Simulation summary

Within DFT (r2SCAN), rhombohedral sodium yttrium zirconium sulfide (Na3Y3ZrS8) (R-3m) is found to have a mean Bader charge (Na) of 0.87 e, a mean Bader charge (Y) of 2.03 e, a mean Bader charge (Zr) of 2.24 e and a mean Bader charge (S) of -1.37 e.
hexagonal Dy-Rh-In compound DyRhIn (P-62m) was studied in DFT (r2SCAN), where its interband ε2 (0.5 eV) equals 102, its interband ε2 (0.75 eV) equals 68, its interband ε2 (1 eV) equals 34, its interband ε2 (1.25 eV) equals 27, its interband ε2 (1.5 eV) equals 18 and its interband ε2 (2 eV) equals 14.
orthorhombic SrLaCuTe2Se (Cmcm) was studied in r²SCAN+rVV10 shifted to the HSE06 gap, where its calculated onset above band gap equals 0.61 eV, its onset of direct absorption at 10 per μm equals 2.89 eV, its direct absorption at 589 nm equals 2.2 per μm and its efficiency of an ideal solar cell 0.5 μm thick by direct absorption equals 15.2 %.
Within DFT (r2SCAN), monoclinic cesium bismuth fluoride (Cs3BiF6) (P21/c) is found to have a distance to the next valence band of 0.00 eV.
orthorhombic niobium iron boride (Nb3Fe4B7) (Cmcm) was studied in DFT (r2SCAN), where its elastic constant (C11) equals 452 GPa, its elastic constant (C12) equals 170 GPa, its elastic constant (C13) equals 170 GPa, its elastic constant (C22) equals 534 GPa, its elastic constant (C23) equals 128 GPa and its elastic constant (C33) equals 537 GPa.
Within DFT (r2SCAN), monoclinic Ba5Ge2N6 (C2/c) is found to have a volume of 20.2 Å³/atom.
monoclinic magnesium indium vanadium chloride (MgInVCl6) (C2) was studied in r²SCAN+U+rVV10, where its volume equals 26.3 Å³/atom.
Ca3Ni2In2 (Pbcm) was studied in DFT (r2SCAN), where its volume equals 23.6 Å³/atom.
trigonal rubidium thulium niobium oxide (Rb3TmNb2O8) (P-3m1) was studied in hybrid DFT (HSE06) (remark: 4f levels left out), where its calculated band gap equals 5.98 eV.
tetragonal europium ruthenium arsenide (EuRu2As2) (I4/mmm) was studied in DFT (r2SCAN), where its quadrupole coupling size (Ru) equals 28.2 MHz, its highest NQR line (Ru) equals 8.45 MHz, its field gradient Vzz (As) equals 6.62 ×10²¹ V/m², its field gradient's asymmetry (As) equals 0.00, its quadrupole coupling size (As) equals 49.8 MHz and its highest NQR line (As) equals 24.9 MHz.
Mn2NiGe2 (Pmc21) was studied in DFT (r2SCAN), where its states at the Fermi level per eV per atom of its element (Mn 3d) equals 0.62, its states at the Fermi level per eV per atom of its element (Ni 3d) equals 0.64, its states at the Fermi level per eV per atom of its element (Ge 4s) equals 0.030 and its states at the Fermi level per eV per atom of its element (Ge 4p) equals 0.24.
Within r²SCAN+rVV10, monoclinic mercury beryllium telluride (HgBeTe2) (Cm) is found to have a calculated least direct gap slope with log volume of -2.88 eV and a hydrostatic bulk modulus of 50.7 GPa.